Calculated properties

- C12H4F4Cl2O2 in P-1: HSE06+D3(BJ) calculated band gap 2.35 eV
- C2HCl5 in Pnma, at 2 GPa: rVV10 mean electron effective mass 1.88 electron masses
- NbMnPd6 in P4/mmm, at 10 GPa: HSE12 elastic constant C13 179.3 GPa, elastic constant C33 317.1 GPa, elastic constant C44 127.8 GPa, largest spin moment on one atom 4.548 μB, Poisson's ratio (Hill average) 0.304, longitudinal speed of sound in a polycrystal 5.672 km/s
- ordered Cd0.25Mg0.75O in Pmm2: PBEsol (remark: doubtful) hole mass (harmonic mean over directions) 2.202 m_e
- half-Heusler ErNiBi in F-43m: PBEsol+DMFT largest lasting moment of a d shell in the paramagnet 0.001 μB, largest instantaneous moment of a d shell 0.941 μB
- Bi2TeO6 in Cmce: HSE06 calculated smallest direct gap 2.812 eV, median energy of the optical transitions 8.288 eV
- ScNbO4 (scandium orthoniobate) in Cmmm, +1.6% uniaxial strain along [100]: r2SCAN mean electron effective mass 0.85 electron masses
- Ba2AlBiO6 in Fm-3m: HSE06 density 7.580 g/cm³, mean distance to the nearest neighbour 2.151 Å, lattice constant a 8.100 Å, mean distance from the Ba site to its 8 nearest neighbours 2.865 Å